Within GGA-PBEsol, MgAg2TiSe4 (I-4, tetragonal) is found to have an elastic constant C13 of 50.48 GPa, an elastic constant C33 of 63.08 GPa, an elastic constant C44 of 11.20 GPa, a ν_VRH of 0.417, a longitudinal sound speed in the polycrystalline material of 3.712 km s⁻¹ and an aggregate shear-wave velocity V_S of 1.402 km s⁻¹. BaHfWN4 (P2_1/m, monoclinic) was studied in GGA-PBEsol, where its electron band mass equals 0.92 m0. Within HSE06, a (110)-oriented In6P2As3Sb surface (P2/m, monoclinic) (3.4 Å thick film) is found to have a computed band gap of 0.25 eV. Within LDA, YZrAs (P4/nmm, tetragonal) is found to have a DOS within ~0.4 eV of E_F of 0.822 states/eV per atom.